intermetallic CsAu (space group Pm-3m, #221), -2.4% (110) biaxial strain by DFT-PBEsol (remark: doubtful) -> mean electron mass 0.20 m_e